DFT results

Formula; Space group; System; Method; Remark; Result
orthorhombic Ag3Mg3Zn2; Immm; (100) facet, slab thickness = 6.7 Å; hybrid DFT (HSE06); -; mean density of states in a window of roughly ±0.2 eV centred on EF 0.256 states/eV per atom
Pd8SbTe2; -; (100)-oriented slab, about 7 Å thick, orientation given in the ordered crystal's axes, with selenium in place of the outermost tellurium; optB86b-vdW; -; vacuum work function 4.82 eV
tetragonal SrY3Zn4; P4/mmm; lanthanum-for-strontium substitution, 1/4 substitution; DFT (r2SCAN); -; substitution energy E_sub -0.41 eV
orthorhombic PtTa; Pmma; -; DFT (PBEsol); without LO-TO splitting; top zone-centre optical mode 190 cm^-1
orthorhombic MoPt2Si3; Pmc21; iridium-for-platinum substitution (10-fold site), 1/8 substitution; DFT (PBEsol); -; substitution energy E_sub 0.05 eV
AlN3Sc2; -; (100)-oriented slab, slab thickness ca. 11 Å, Miller indices {211} in the underlying cubic lattice, Ga substitution at the outermost Sc positions; DFT (PBEsol); -; vacuum work function 4.79 eV
Hf4S7Se; -; neutral Hf vacancy (site 2 of 4) in a sheet, 36-atom cell, from the pure elements; hybrid DFT (HSE06); doubtful: it includes the strain energy of another functional's geometry; ΔEf 9.17 eV
triclinic ordered PbS0.5Se0.125Te0.375; P-1; neutral vacancy on the lead sublattice (site 3 of 4), vs. pure elements, 32 atoms/cell; PET-OMAD-S (machine-learned potential); -; ΔEf 1.54 eV
tetragonal Bi2O2Te (bismuth oxytelluride); I4/mmm; niobium-for-bismuth substitution, 1/10 substitution; DFT (r2SCAN); -; mean density of states in a window of roughly ±0.4 eV centred on EF 0.242 states/eV per atom
tetragonal PdRhTi4; P4/mmm; -; DFT (PBEsol); -; bulk modulus 165 GPa
orthorhombic Al3GaInIrNd; Fmmm; -; SevenNet-l3i5 (machine-learned potential); not the ground state; "vt (polycrystal) 2.207 km s⁻¹; Debye characteristic temperature from elastic data 271.8 K"
TaW3Se6Te2; P-6m2; -; r2SCAN+SOC; -; mean density of states in a window of roughly ±0.4 eV centred on EF 0.204 states/eV per atom
tetragonal AuHfTa; P4/nmm; -; r2SCAN+SOC; -; mean density of states in a window of roughly ±0.2 eV centred on EF 0.751 states/eV per atom
tetragonal In3LaY2; P4/mmm; germanium-for-indium substitution (14-fold site), 1/12 substitution; DFT (r2SCAN); -; mean density of states in a window of roughly ±0.4 eV centred on EF 0.622 states/eV per atom
tetragonal InLa12Sn3; P4/mmm; neutral vacancy on the tin sublattice (site 2 of 2), 32-atom supercell; DFT (r2SCAN); -; "average outward displacement of the defect's nearest neighbors 0.041 angstrom; largest atomic shift in the host crystal 0.130 angstrom"
monoclinic Al7As5N2; Cm; cadmium-for-aluminum substitution (site 4 of 4), 1/14 substitution; hybrid DFT (HSE06); -; computed ε(lowest unoccupied) − ε(highest occupied) 0.000 eV